Calculated properties

MgZnO2 in C2/m, at 4 GPa by r²SCAN => a-axis lattice constant 19.51 Å, cell parameter along the b axis 2.976 Å, cell parameter along the c axis 5.150 Å, volumetric mass density 5.425 g/cm^3, avg. NN distance rNN 2.091 Å, shortest Zn nearest-neighbour distance 2.108 Å
Cd2Hg2Zn4SeS7 in Pm, +1.5% shear strain between [010] and [001] by LDA => calculated band gap 0.67 eV
Hf2 Ir1 Mn3 Ti2 in Pmmm, -0.8% equibiaxial strain in (100) by r²SCAN (remark: doubtful) => near-Fermi-level density of states (DOS, window half-width ≈ 0.2 eV) 0.621 states/eV per atom, electron spin polarization in an energy window around EF -68.24 %, maximum site-projected spin moment 1.044 μ_B
H8 N2 S2 Si4 in C2/c, -2% equibiaxial strain in (100) by rVV10 => directionally averaged hole effective mass (harmonic mean) 4.248 m₀, strain energy 0.735 meV/atom, average in-plane normal stress (+ tensile, − compressive) -0.440 GPa
LaPtPb2Si in I4mm, -2.4% uniaxial strain along [110] by LAK => near-Fermi-level density of states (DOS, window half-width ≈ 0.2 eV) 0.285 states/eV per atom
Mo2 Nb4 Ta3 in P-3m1 by HSEsol+SOC => mean atomic volume 16.9 A^3/atom
S1 Te1 Ti1 in P3m1, +1.2% equibiaxial strain in (0001) by LDA => near-Fermi-level density of states (DOS, window half-width ≈ 0.2 eV) 0.460 states/eV per atom
Ge1 Li2 Se4 Sr1 in I-42m, 2 GPa by r²SCAN => calculated smallest valence-to-conduction band gap at the same k-point 1.621 eV
Re3 Si1 in Pm-3n by r²SCAN => volumetric mass density 17.20 g/cm^3, avg. NN distance rNN 2.491 Å, a-axis lattice constant 4.839 Å, mean distance between the rhenium site and the 14 closest atoms 2.812 Å
Al1 Ga1 Se3 in Cmc2₁, -1.2% equibiaxial strain in (010) by HSE06+D3(BJ) => calculated smallest valence-to-conduction band gap at the same k-point 2.891 eV
Cs1 I1 O3 in R3m, -2.4% equibiaxial strain in (0001) by r²SCAN => strain energy 4.967 meV/atom, average in-plane normal stress (+ tensile, − compressive) -1.498 GPa
Mo3 Se2 Te6 Ti1 in P3m1, with the lattice vectors of ZrMo₃Se₂Te₆ by HSE06 => near-Fermi-level density of states (DOS, window half-width ≈ 0.4 eV) 0.116 states/eV per atom
Fe1 Ir1 Zn6 in Pmm2 by HSE06 (remark: not the ground state) => magnetic moment per atom 0.34 μB/atom
Ag2 Mg1 Se2 Sn1 Te2 in C2 by r²SCAN => E_form -0.48 eV atom⁻¹
Cd2 Lu1 O6 Sb1 in C2/m by AM05 (remark: doubtful) => directionally averaged hole effective mass (harmonic mean) 2.419 m₀
Mo1 Nb2 Se8 Ta1 in Pmm2 by r2SCAN+D3(BJ) => E_form -0.90 eV atom⁻¹